| Formula | System | Functional | Remark | Calculated change in the band gap from the dopants' lattice strain alone [eV] |
|---|---|---|---|---|
| crystalline germanium (Fd-3m) with 6.8×10²⁰ cm⁻³ of gallium impurities occupying 1.56% of the lattice sites | neutral dopants in a periodic supercell, undoped r2SCAN lattice parameters | r²SCAN | not checked against measurements | 0.000 |
| Ge (Fd-3m) with In on 0.781% of the Ge sites (3.4×10²⁰ cm⁻³) | periodic array of neutral dopants, at the undoped r2SCAN lattice | r²SCAN | not checked against measurements | -0.013 |
| crystalline germanium (Fd-3m) with 8.1×10²⁰ cm⁻³ of carbon impurities occupying 1.85% of the lattice sites | neutral dopants in a periodic supercell, undoped r2SCAN lattice parameters | r²SCAN | not checked against measurements | 0.066 |
| F-43m GaAs host with tin incorporated at 3.12% of the gallium lattice positions (6.9×10²⁰ cm⁻³) | neutral dopants in a periodic supercell, undoped r2SCAN lattice parameters | r²SCAN | not checked against measurements; rough, as the carriers share unlike valleys | -0.108 |